Calculated properties

reaction of adsorbed acac with adsorbed O to give adsorbed CH3C(O)CHC(CH2)O and OH on Ru(0001), acac: acetylacetonate / optB88-vdW//rev-vdW-DF2 (remark: not checked against measurements) / energy change of the surface reaction, each species adsorbed on its own: 0.24 eV
reaction Si(CH3)3(N(CH3)2)* → Si(CH3)2(N(CH3)2)* + CH3* on Mo(110) / r2SCAN+rVV10//rev-vdW-DF2 (remark: not checked against measurements) / energy change of the surface reaction, each species adsorbed on its own: -1.51 eV
F-transfer step from adsorbed BF3 to the Ir(211) surface, BF3* → BF2* + F* / RPBE//rev-vdW-DF2 (remark: not checked against measurements) / energy change of the surface reaction, each species adsorbed on its own: 0.24 eV
amorphous SiO2 surface with an OH density of 4.1 nm⁻², reaction O-H* + Hf(MeCp)2Me(OMe) → O-Hf(MeCp)2(OMe)* + CH4 (Hf(MeCp)2Me(OMe) = methoxo(methyl)bis(methylcyclopentadienyl)hafnium) at a full inhibitor layer of trimethoxy(propyl)silane (bound by Si(nPr)(OMe)3 + H* → SiC5H13O2* + CH4O; 2.8 per nm²), less one molecule per cell,, simulation cell cross-section 1.45 nm² / rev-vdW-DF2//r2SCAN+rVV10 (remark: not checked against measurements; a spectator ligand has slipped on or left its metal; one patch of a glass that a learned potential made; the slab has a lower form) / ΔEr for forming the adsorbed products from the non-interacting reactants: -1.23 eV